Computed values

Task: estimate the r²SCAN+rVV10 result for Nd₂SbTe₃ [Pccm, No. 49].
Answer: ρ 7.28 g/cc, energy relative to competing phases 6 meV atom⁻¹ and Fermi-level density of states 0.14 per eV per atom

Q: What does PBEsol give for CsSn₅ intermetallic [P6/mmm, No. 191]?
A: The cell volume per atom is 32.4 Å³ per atom.

Q: What does r²SCAN+rVV10 give for the lutetium copper sulfide LuCuS₂ [P2₁/c, No. 14]?
A: The static k value is 18.0.

Task: estimate the r²SCAN+rVV10 result for the yttrium indium phosphide YInP₂ [P3m1, No. 156].
Answer: ΔEf -0.89 eV atom⁻¹